Simulation summary

compound; symmetry; system; functional; remark; computed minimum direct energy gap [eV]; hole conductivity effective mass (directional harmonic mean) [m_0]
C8H20Cu2I2N4S4; P-1, No. 2; at p = 1 GPa; HSE06+D3(BJ); doubtful: the cell may not be fully relaxed; 3.239; 3.402